Simulation summary

double perovskite Ca2ScSbO6
functional: r2SCAN meta-GGA
highest principal lattice thermal conductivity (LTC) at room temperature from an r2SCAN phonon BTE calculation: 7.41 W/m·K

sulvanite Cu3NbTe4
functional: r2SCAN meta-GGA
highest principal lattice thermal conductivity (LTC) at room temperature from an r2SCAN phonon BTE calculation: 5.01 W/m·K

Zn4BeS5 (I-4, no. 82), temperature: 300
functional: r2SCAN meta-GGA
highest principal lattice thermal conductivity (LTC) at room temperature from an r2SCAN phonon BTE calculation: 18.32 W/m·K
mean κ_lat at room temperature with no phonon–isotope scattering (r2SCAN phonon BTE): 18.90 W/m·K
4-phonon to total scattering rate ratio for heat-carrying modes (phonon BTE, r2SCAN, 300 K): 8.6 %
MFP below which phonons contribute 50% of κ_lat at room temperature (r²SCAN, BTE): 332.3 nm
r2SCAN-BTE κ_l ∥ a at room temperature: 18.32 W/m·K
b-axis lattice thermal conductivity at room temperature from the Boltzmann transport equation with r2SCAN: 18.32 W/m·K

Zn2TeSe (P-4m2)
functional: r2SCAN+rVV10
highest principal lattice thermal conductivity (LTC) at room temperature from an r2SCAN phonon BTE calculation: 13.46 W/m·K

Lu2WO6 (P212121, no. 19), temperature: 300
functional: r2SCAN meta-GGA
highest principal lattice thermal conductivity (LTC) at room temperature from an r2SCAN phonon BTE calculation: 3.13 W/m·K
mean κ_lat at room temperature with no phonon–isotope scattering (r2SCAN phonon BTE): 3.10 W/m·K
4-phonon to total scattering rate ratio for heat-carrying modes (phonon BTE, r2SCAN, 300 K): 4.6 %
MFP below which phonons contribute 50% of κ_lat at room temperature (r²SCAN, BTE): 46.0 nm
r2SCAN-BTE κ_l ∥ a at room temperature: 3.13 W/m·K
b-axis lattice thermal conductivity at room temperature from the Boltzmann transport equation with r2SCAN: 3.01 W/m·K

thallium indium disulfide-III
functional: r2SCAN+rVV10
highest principal lattice thermal conductivity (LTC) at room temperature from an r2SCAN phonon BTE calculation: 1.83 W/m·K

BiGa2S4 (P4/nnc, no. 126)
functional: r2SCAN+rVV10
highest principal lattice thermal conductivity (LTC) at room temperature from an r2SCAN phonon BTE calculation: 7.55 W/m·K

Mg2HgTe3 (Imm2), temperature: 300
functional: r2SCAN+rVV10
highest principal lattice thermal conductivity (LTC) at room temperature from an r2SCAN phonon BTE calculation: 2.01 W/m·K
mean κ_lat at room temperature with no phonon–isotope scattering (r2SCAN phonon BTE): 1.69 W/m·K
4-phonon to total scattering rate ratio for heat-carrying modes (phonon BTE, r2SCAN, 300 K): 31.0 %
MFP below which phonons contribute 50% of κ_lat at room temperature (r²SCAN, BTE): 74.2 nm
r2SCAN-BTE κ_l ∥ a at room temperature: 1.43 W/m·K
b-axis lattice thermal conductivity at room temperature from the Boltzmann transport equation with r2SCAN: 2.01 W/m·K

copper germanium sulfide (Cmc21, no. 36), temperature: 300
functional: r2SCAN meta-GGA
highest principal lattice thermal conductivity (LTC) at room temperature from an r2SCAN phonon BTE calculation: 6.74 W/m·K
mean κ_lat at room temperature with no phonon–isotope scattering (r2SCAN phonon BTE): 6.62 W/m·K
4-phonon to total scattering rate ratio for heat-carrying modes (phonon BTE, r2SCAN, 300 K): 13.6 %
MFP below which phonons contribute 50% of κ_lat at room temperature (r²SCAN, BTE): 143.3 nm
r2SCAN-BTE κ_l ∥ a at room temperature: 6.46 W/m·K
b-axis lattice thermal conductivity at room temperature from the Boltzmann transport equation with r2SCAN: 6.53 W/m·K
lab value: Cu2GeS3 (high-temperature modification, F-43m): thermal conductivity = 1.2 W/(m K) (sample with excess chalcogen)

ordered Sn0.5Ge0.5Te (R3m, no. 160)
functional: r2SCAN+rVV10
highest principal lattice thermal conductivity (LTC) at room temperature from an r2SCAN phonon BTE calculation: 1.97 W/m·K

Ca3MoN4 (Pmn21, no. 31)
functional: r2SCAN meta-GGA
highest principal lattice thermal conductivity (LTC) at room temperature from an r2SCAN phonon BTE calculation: 14.14 W/m·K

Mg4SiS6 (Cc)
functional: r2SCAN meta-GGA
highest principal lattice thermal conductivity (LTC) at room temperature from an r2SCAN phonon BTE calculation: 1.39 W/m·K

ordered Cd0.25Zn0.75Se (I-42m, no. 121), temperature: 300
functional: r2SCAN meta-GGA
highest principal lattice thermal conductivity (LTC) at room temperature from an r2SCAN phonon BTE calculation: 8.36 W/m·K
mean κ_lat at room temperature with no phonon–isotope scattering (r2SCAN phonon BTE): 8.44 W/m·K
4-phonon to total scattering rate ratio for heat-carrying modes (phonon BTE, r2SCAN, 300 K): 14.9 %
MFP below which phonons contribute 50% of κ_lat at room temperature (r²SCAN, BTE): 141.9 nm
r2SCAN-BTE κ_l ∥ a at room temperature: 8.36 W/m·K
b-axis lattice thermal conductivity at room temperature from the Boltzmann transport equation with r2SCAN: 8.36 W/m·K

In3AsP2 (Cc, no. 9)
functional: r2SCAN+rVV10
highest principal lattice thermal conductivity (LTC) at room temperature from an r2SCAN phonon BTE calculation: 33.59 W/m·K

Lu2UO6 (Immm, no. 71)
functional: r2SCAN meta-GGA
highest principal lattice thermal conductivity (LTC) at room temperature from an r2SCAN phonon BTE calculation: 8.48 W/m·K

Cu2GaAlSe4 (I-4)
functional: r2SCAN meta-GGA
highest principal lattice thermal conductivity (LTC) at room temperature from an r2SCAN phonon BTE calculation: 6.85 W/m·K